First-principles data

bare TiN(100), reaction Mo(cht)(CO)3 → Mo(cht)(CO)2* + CO* (and then CO leaves to the gas; Mo(cht)(CO)3 = tricarbonyl(cycloheptatriene)molybdenum) at a full inhibitor layer of ethanol (bound by EtOH → C2H5O* + ½ H2; 6.7 per nm²), less one molecule per cell,, 1.78 nm² cell by r2SCAN+rVV10 (remark: not checked against measurements; from a constrained structure, not a true saddle) → transition-state energy (relative to the separated reactants) 1.03 eV, activation barrier (from the adsorbed state) 1.71 eV, shift of the transition-state energy by the inhibitor (inhibited less uninhibited surface, each at its best site) 2.09 eV
amorphous Al₂O₃ surface bearing 7.2 OH groups per nm², reaction [C7H5O2]* + MoCl5 → Cl* + [C7H5O2]MoCl4* at a full inhibitor layer of benzoic acid (bound by PhCOOH + OH* → C7H5O2* + H2O; 4.5 per nm²), 1.11 nm² cell by r2SCAN+rVV10 (remark: not checked against measurements; from a constrained structure, not a true saddle; one patch of a glass that a learned potential made; the slab has a lower form) → transition-state energy (relative to the separated reactants) 3.35 eV, activation barrier (from the adsorbed state) 3.89 eV